Simulation summary

At the DFT (LDA) level, PbSnO2 (space group #99) shows a lowest zone-center optical phonon frequency (negative if imaginary) of 101.5 cm^-1.
According to PET-OMAD-S+D3(BJ) (machine-learned potential), β-silicon nitride (space group #176) (uniaxial [0001] strain of +0.75%) has a lowest zone-center optical phonon frequency (negative if imaginary) of 169.4 cm^-1.
According to PET-OMAD-S (machine-learned potential), an isolated sheet of TaO2 (tantalum dioxide) has a lowest zone-center optical phonon frequency (negative if imaginary) of 361.9 cm^-1.
At the DFT-PBEsol level, an isolated sheet of SnS (tin(II) sulfide) (uniaxial strain of +3.2% parallel to the shortest primitive vector) shows a lowest zone-center optical phonon frequency (negative if imaginary) of -59.79 cm^-1.
According to MACE-MPA-0 (machine-learned potential), Fe3MnPt3Ni (space group #10) has a lowest zone-center optical phonon frequency (negative if imaginary) of 42.93 cm^-1.
According to DFT (LDA), cubic cesium calcium chloride has a lowest zone-center optical phonon frequency (negative if imaginary) of 49.98 cm^-1.
According to PBEsol+D3(BJ), Mg2ZnO3 (space group #164) (uniaxial [0001] strain of -1.5%) has a lowest zone-center optical phonon frequency (negative if imaginary) of 153.9 cm^-1, a mean high-frequency relative permittivity of 3.740, a direction-averaged n(0) of 1.934 and a birefringence Δn (n_e − n_o) of -0.031.
According to PBE+D3(BJ), alpha-SnO (space group P4/nmm) (+1.6% biaxial strain in the (001) plane) has a lowest zone-center optical phonon frequency (negative if imaginary) of 107.8 cm^-1.